{"compound": "amorphous SiO2 with 4.1 OH per nm²", "system": "reaction O-H* + O-SiH2(NEt2)* → (O)2SiH2* + HNEt2 (later ligand exchange; following O-H* + SiH2(NEt2)2 → O-SiH2(NEt2)* + HNEt2; the grafted Si is bonded to one O of the surface), 1.45 nm² cell", "method": "rev-vdW-DF2//r²SCAN+rVV10", "remark": "r2SCAN+rVV10 missed its lab check on barriers; may be largely strain; one patch of a glass that a learned potential made", "activation energy barrier (Ea) [eV]": 0.52, "Ea,rev (from adsorbed products) [eV]": 0.74, "overall kinetic barrier for reaction and desorption (largest cumulative climb between any state and a later one) [eV]": 0.52}